Calculated properties

Within HSE06 hybrid DFT, MgNiGa (I4mm) (constrained to the MgPdGa lattice) is found to have a density of states within about 0.2 eV of the Fermi level of 0.309 states/eV per atom and a mean Fermi velocity of 8.577 10⁵ m/s. AcCd2BiO6 (R3) (biaxially strained by -3.6% in the (0001) plane) was studied in HSE06 hybrid DFT, where its mean electron effective mass equals 0.30 electron masses. Mg3Cd4Se7 (R3m) was studied in DFT (PBEsol), where its mean electron effective mass equals 0.11 electron masses. Within HSE06 hybrid DFT, Zr5Ga2C3 (R-3m) is found to have a calculated band gap of 0.0 eV. SnPt2S2Se4 (Cm) was studied in M06-SX, where its calculated band gap equals 1.5 eV. Within SevenNet-0 (machine-learned potential), calcium peroxide (I4/mmm) (P = 12 GPa) is found to have a volume of 11 Å³ per atom. SnHg2Zn3Te6 (C2) was studied in TM (remark: doubtful: it includes the strain energy of another functional's geometry), where its formation energy equals -0.1 eV per atom. Hg2Zn2S3Te (P4mm) was studied in r2SCAN meta-GGA, where its reflectance at 589 nm equals 27.38 %, its refractive index at 589 nm equals 2.993, its extinction coefficient at 589 nm equals 0.736, its refractive index at 193 nm equals 1.943 and its extinction coefficient at 193 nm equals 1.892. Within TPSS, B2 MgY (Pm-3m) is found to have a density of states within about 0.2 eV of the Fermi level of 1.270 states/eV per atom and a mean Fermi velocity of 2.929 10⁵ m/s. Within mBJ, RbCrTeO6 (P312) (remark: doubtful) is found to have a hole mass (harmonic mean over directions) of 3.829 m_e. Nb5RuGe2 (P-4m2) was studied in DFT (PBEsol), where its volume equals 16 Å³ per atom. Sr2AlNbO6 (Fm-3m) (-3% biaxial strain in the (001) plane) was studied in HSE06 hybrid DFT, where its mean electron effective mass equals 0.83 electron masses. K3Li2Nb5O15 (P4/mbm) (+3% biaxial strain in the (110) plane, other dimensions held) was studied in HISS, where its calculated band gap equals 3.5 eV. In the lab, unstrained K3Li2Nb5O15 (P4bm) shows a band gap of 3.2 eV (298 K). Si3H12AlN (R3m) was studied in r²SCAN+rVV10, where its mean electron effective mass equals 1.17 electron masses. LuCuBi2 (P4/nmm) was studied in SG4, where its density of states within about 0.2 eV of the Fermi level equals 0.325 states/eV per atom. LaNiAs2 (P4/nmm) (+1% biaxial strain in the (001) plane) was studied in r2SCAN meta-GGA, where its volume equals 21 Å³ per atom.